Simulation summary

With r²SCAN+rVV10, we obtain for the reaction Al-N + H2O → Al-OH + H-N of one molecule with one Al-N bond in amorphous phase of Al3O3N (for one 1.87 Å bond picked to give a low-energy transition state, where N bonded to 4 Al (at 82°, 110° and 156° to the bond) is displaced from Al bonded to 2 O and 2 N) (remark: a learned potential made the glass) a calculated Eg (Γ point, unreacted cell without the molecule) of 3.63 eV, a calculated Eg (supercell, Γ, pre-reaction complex) of 3.90 eV, a calculated zone-center band gap of the transition-state supercell of 3.76 eV and a calculated zone-centre energy gap of the cell at the product geometry of 3.73 eV.
Calculations on Cu substituting for Al at the (211) twin boundary in θ-CuAl2 (solute concentration per unit boundary area: 1.36 nm⁻²) with LAK + Landauer transport (remark: the same calculation in r2SCAN missed its lab check on pure metals' clean boundaries; may include another fault beside the boundary; may not be converged) yield an added area-specific resistance vs. the undoped boundary of 0.084 fΩ m², a resistance-area product of 1.03 fΩ m², a mean reflection coefficient for electrons of 49.0 % and a ballistic Landauer conductance per unit area of 0.4751 ×10¹⁵ S/m².
Calculations on (Ga, Ta)-codoped t-ZrO2 (P42/nmc) with dopants on 3.12% and 3.12% of cation sites, respectively (zero external stress, random alloy modelled by one Zr30GaTaO64 SQS) with LDA (remark: not checked against measurements) yield an average high-frequency dielectric constant ε∞ of 5.58.
With scalar-relativistic Hartree-Fock, we obtain for an isolated pair of neutral Fe and As atoms (lowest electronic state found, relative to the separate atoms) (remark: not checked against measurements) an interaction potential at an internuclear distance of 2 Å of 1.669 eV.
Calculations on the gas-phase reaction SeCl(OEt) → SeCl + OEt with a collision-limit estimate on r²SCAN-D4//PBE0-D3(BJ) (remark: not checked against measurements) yield a log10 of an upper bound on the high-pressure rate constant in s⁻¹ at 200 °C of -5.2, a log10 of an upper bound on the high-pressure rate constant in s⁻¹ at 300 °C of -1.1 and a log10 of an upper bound on the high-pressure rate constant in s⁻¹ at 400 °C of 1.9.
Calculations on the reaction CH2NH2* → CH2* + NH2* on Mo/Si-terminated tetragonal MoSi2(110) with r²SCAN+rVV10//rev-vdW-DF2 (remark: the same calculation in rev-vdW-DF2 missed its lab check) yield an Ea from the adsorbed reactant of 1.26 eV.
Calculations on a freestanding (111)-oriented film of R3-phase HfO2 (5 cation layers thick) (indexed on a 5.1 × 5.1 × 5.1 Å cell, at +1.5% biaxial strain, bare, faces named by its polarization as cut) with r²SCAN+rVV10 (remark: not checked against measurements) yield an E_bulk(parent crystal, same strain) − E_bulk(monoclinic P21/c, unstrained) of 206.3 meV per cation.
Calculations on the reaction [C2H5O]* + MoO2Cl2 → Cl* + [C2H5O]MoO2Cl at a full inhibitor layer of ethanol (bound by EtOH + OH* → C2H5O* + H2O; 4.1 per nm²), less one molecule per cell, on a-TiO2 with an OH site density of 4.1 sites/nm² (1.46 nm² supercell, gas pressure 10 Pa) with transition-state theory on HSE06-D3(BJ)//r²SCAN+rVV10 (remark: not checked against measurements; no saddle was found; one patch of a glass that a learned potential made; the products lie above the transition state; with estimated vibrations) yield a base-10 logarithm of the reactive sticking coefficient, 400 °C of 0.0.
Calculations on SiCl2(CH3)2 adsorbed on W(110) with detailed balance with unit sticking on optB88-vdW//rev-vdW-DF2 (remark: the same calculation in rev-vdW-DF2 missed its lab check on binding energies) yield a log10(kd/s⁻¹) for desorption at 200 °C of 9.0, a log10(kd/s⁻¹) for desorption at 300 °C of 10.2 and a log10(kd/s⁻¹) for desorption at 400 °C of 11.0.
With PBEsol, we obtain for Ag migration by the vacancy mechanism in fcc Ir in Fm-3m (path: the lowest for long-range travel, on Ir's site, paired with a vacancy of Ir) (remark: this method missed its lab check) a lowest principal value of the elastic dipole difference, saddle point minus orientation-averaged ground state (positive = expansive) of -2.6 eV, a ΔP2 (ΔP1 ≤ ΔP2 ≤ ΔP3), principal values of the saddle-point elastic dipole minus the orientation-averaged ground-state dipole, positive = expansive of 5.8 eV and a largest principal value of the saddle-point elastic dipole tensor relative to the orientationally averaged ground-state dipole tensor (positive for lattice expansion) of 20.3 eV.
With r²SCAN molecular dynamics, we obtain for a struck Al lattice atom in AlN in P6_3mc (wurtzite, PKA bonded to 4 N, 192-atom supercell at 0 K, recoil direction [0.91 -0.22 -0.69 -1], 48° from the direction to a bonded neighbor, impact parameter 0.9 Å with the N atom 4.3 Å ahead) a peak kinetic energy of the most energetic secondary recoil for a primary recoil of 35.7 eV of 4.1 eV, a peak kinetic energy of the most energetic secondary recoil for a primary recoil of 39.1 eV of 4.9 eV and a peak kinetic energy of the most energetic secondary recoil for a primary recoil of 42.8 eV of 5.6 eV.
Calculations on a Zn atom (bonded to 4 O; 2.97 Å from the defect) at interstitial H (charge +1; as a hydroxyl; nearest metals Ga at 2.4 Å, In at 2.6 Å, Ga at 2.8 Å, Ga at 2.9 Å and Zn at 3.0 Å) in InGaZnO4 (amorphous) with r2SCAN (remark: such values missed their lab check; a learned potential made the glass; includes a lasting rearrangement of the glass) yield a ⁶⁷Zn NQCC (C_Q) of -26.2 MHz and an asymmetry ηQ of the quadrupole coupling tensor of 0.61.
With ωB97M-V//r²SCAN+rVV10, we obtain for the reaction O-H* + HfCl4 → O-HfCl3* + HCl (first ligand exchange) on hydroxylated ZrO2 (monoclinic) (001), 7.5 bridging OH/nm^2 (1.07 nm² simulation cell) (remark: not checked against measurements) an adsorption energy of the reactant before it reacts (negative values mean binding) of -2.97 eV, an overall reaction energy, from separated reactants to separated products of -1.76 eV, an energy of reaction from isolated reactants to isolated products, at the best site identified of -2.31 eV, a product-complex energy relative to the separated reactants (products adsorbed, not yet desorbed) of -2.26 eV and a desorption energy of the gas-phase product of 0.50 eV.
Calculations on SiH2Cl* → SiH2* + Cl* on the Si-terminated TaSi2(10-12) surface with rev-vdW-DF2 yield a Si-Cl bond length in the transition state (breaking bond) of 2.25 angstrom, a ν_imag of the transition state (magnitude, slab frozen) of 36 cm^-1, a net charge on the adsorbate at the saddle point (Bader partitioning) of -0.54 e and a ΔZPE‡ (forward) of 0.02 eV.
Calculations on the gas-phase dissociation TiCpMe3⁻ → TiMe3⁻ + Cp with ωB97M-V//ωB97X-D3(BJ) (remark: not checked against measurements; a ground state's spin is unsure) yield a dissociation energy D_0 of 3.92 eV.
Calculations on a P atom (bonded to 3 Cl, and to Ni of the surface) of intact adsorbed PCl3 on pristine NiAl(110) (areal coverage of 1.08 per square nanometer) with PBEsol ΔSCF on r²SCAN+rVV10 geometries (remark: its lab check passed, but had no case like this; at best metastable, as a reacted form is lower) yield a BE(P 2p3/2) relative to the Fermi edge with single-line experimental calibration of 132.05 eV.
Calculations on Al-doped antipolar orthorhombic Pbca Hf0.5Zr0.5O2 with 6.25% Al on the cation sites and 1.56% charge-compensating O vacancies on the O sites (lattice-matched to the polar phase's (111) plane under +2% biaxial strain, own minimum-energy orientation, cation disorder from a single Hf15Zr15Al2O63 SQS) with HSE06 on r²SCAN+rVV10 geometries (remark: not checked against measurements) yield a top of the occupied states relative to that of the polar orthorhombic Pca2_1 film, anion-aligned of -0.05 eV and a CBO with respect to the polar Pca21 film, aligned at the anions of 0.25 eV.
With HSE06 (partly with r²SCAN force constants) + T-matrix and Boltzmann transport, we obtain for Ga incorporated on the Be sublattice in bromellite (BeO) (charge state +1, free-carrier scattering neglected, defect concentration 1 × 10²⁰ cm⁻³, directionally averaged) (remark: the same calculation in r2SCAN missed its lab check on dopants that give free carriers) a phonon thermal conductivity at room temperature with the defect's mass mismatch but unchanged force constants of 199 W m-1 K-1.
With HSE06 ΔSCF on r²SCAN+rVV10 geometries, we obtain for a C atom (bonded to 3 H and C; one of 2 alike) of intact adsorbed iPrOH on bare Si(100), with buckled dimers (p(2×2)) (coverage 0.85 per nm²) (remark: not checked against measurements) a core-level C 1s binding-energy shift (relative to C bonded to 3 H and C in gaseous iPrOH) of -0.03 eV.
Calculations on wurtzite-type GaN with calcium substituted on 16.7% and titanium on 16.7% of the cation sites ((0001) film, -2% biaxial strain, one Ga32Ca8Ti8N48 SQS) with r²SCAN+rVV10 yield a mean qB(Ga) of 1.64 e, a mean qB(Ca) of 1.44 e, a mean qB(Ti) of 2.01 e and a mean qB(N) of -1.67 e.
Calculations on the aqueous conversion of [Zn(C2H3O2)(H2O)5]⁺ (octahedral, singlet, ligand bound by 1 carboxyl O) to [Zn(C2H3O2)(H2O)4]⁺ (octahedral, singlet, ligand bound by 2 carboxyl O) (balanced by liquid water; ligand, in any protonation state: acetate) with r²SCAN-D4/SMD//B3LYP-D4 with no outer waters (remark: not checked against measurements) yield a standard Gibbs energy difference (products − reactants) at 25 °C of 6.1 kJ/mol.
With B2GP-PLYP-D3(BJ)//ωB97X-D3(BJ), we obtain for the gas-phase dissociative ionization e⁻ + Me2S → CH3SCH2 + H⁺ + 2 e⁻ (parent molecule: dimethyl sulfide) (remark: not checked against measurements) a reaction threshold energy from thermochemistry at 0 K of 17.45 eV.
With HSE06 (partly with r²SCAN force constants) + T-matrix and Boltzmann transport, we obtain for Mn on C's site in 3C-SiC in F-43m (charge +2, 3 unpaired electrons, Mn relaxed off the site, like an interstitial beside a vacancy, no free-carrier scattering) (remark: the same calculation in r2SCAN missed its lab check on dopants that give free carriers; the defect's scattering is probably a little low; leaves out scattering by the defect's spin or reorientation; may not be converged in the phonon mesh; from a small supercell, whose images affect the defect strongly) a lattice heat conductivity for 1 × 10¹⁷ defects per cubic centimetre at room temperature of 537 W m-1 K-1, a lattice thermal conductivity κL (300 K, 1e18 defects/cm³) of 509 W m-1 K-1, a phononic thermal conductivity at room temperature with 1 × 10¹⁹ defects per cubic centimetre of 374 W m-1 K-1 and a κ_latt(300 K) at a defect concentration of 1×10²⁰ cm⁻³ of 180 W m-1 K-1.
With RPBE, we obtain for Pt(111) under 3% of biaxial compression a vacuum work function of 5.6 eV.
Calculations on vacancy-compensated Sc-doped Pca2₁ Hf0.5Zr0.5O2, Sc on 6.25% of cation sites and vacancies on 1.56% of O sites ((001)-oriented film at -2% epitaxial strain, biaxial, one Hf15Zr15Sc2O63 special quasirandom structure, uniform switching through the t-phase) with r²SCAN+rVV10 yield an average displacement of the anions with respect to the cations of 0.568 angstrom and an average dynamical charge per anion along the switching path of -2.03 e.
With TASK on r²SCAN geometries, we obtain for ZnO (space group P63mc) with 2.08% Al occupancy of the Zn sites (8.8×10²⁰ Al atoms per cm³) (neutral dopants in a periodic supercell, undoped r2SCAN lattice parameters, without SOC) (remark: not checked against measurements) an electron–dopant scattering potential (rms matrix element × cell volume) for states 0.60 Å⁻¹ apart and 1.05 eV from the band edge of 11 eV Å³.
With DD-r²SCAN, we obtain for Ge incorporated on the La sublattice in A-La2O3 (lowest-energy configuration for each charge state) (remark: not checked against measurements) a charge-state +1 relaxation volume, Fermi level pinned to the valence band edge of -0.5 Å^3, a charge-state +1 relaxation volume, Fermi level pinned to the conduction band edge of 0.0 Å^3, a dE_f/dε_∥ ((001) biaxial strain, tension positive, charge state +1, EF = E_VBM) of 233 meV/% and a formation energy change per unit tensile strain under [100] uniaxial stress, q = +1, EF at the valence band maximum of 45 meV/%.
With CCSD(T)//ωB97X-D3(BJ), we obtain for the reaction NbOCl2(g) + e⁻ → NbOCl⁺(g) + Cl⁻(g) + e⁻ (remark: not checked against measurements; some of this molecule's thresholds have a large triples correction) a reaction threshold energy from thermochemistry at 0 K of 9.21 eV.
With B2GP-PLYP-D3(BJ)//ωB97X-D3(BJ), we obtain for the gas-phase dissociative ionization e⁻ + AlMe(hfac) → AlMe⁺ + hfac + 2 e⁻ (hfac: hexafluoroacetylacetonato) (remark: not checked against measurements) a reaction threshold energy from thermochemistry at 0 K of 13.08 eV.
Calculations on indium-doped wurtzite Al0.83Sc0.17N (2.08% of cation sites) (zero external stress, single Al39Sc8InN48 SQS cell, lowest-lying free (unconstrained) switching path found, 48-f.u. cell) with HSE06 on r²SCAN+rVV10 geometries (remark: not checked against measurements) yield a ferroelectric switching barrier of 78.3 meV per formula unit.
Calculations on an O atom (bonded to 1 Ga and 2 Zn; 2.98 Å from the defect) at interstitial H (charge +1; as a hydroxyl; nearest metals Zn at 2.4 Å, In at 2.4 Å, Zn at 2.6 Å, Ga at 2.7 Å and Zn at 2.9 Å) in amorphous indium gallium zinc oxide with an atomic ratio of In:Ga:Zn = 2:2:1 with HSE06 on r²SCAN geometries (remark: such values missed their lab check; a learned potential made the glass) yield a ¹⁷O quadrupole coupling constant (C_Q) of 4.15 MHz.
Calculations on the gas-phase reaction Rh(EtCp)(cod) → Rh(CH3)(cod) + cyclo[C(CH2)CHCHCHCH] (cod: 1,5-cyclooctadiene) with PBE0-D3(BJ) (remark: the same calculation in ωB97M-V missed its lab check on main-group barriers; the saddle lies below the separated products; a bond opens before this saddle, over an unknown barrier) yield a ΔH‡(298 K), single step of 276.0 kJ/mol and a ΔS‡ at 298 K and 1 bar for one step of 5 J/(mol K).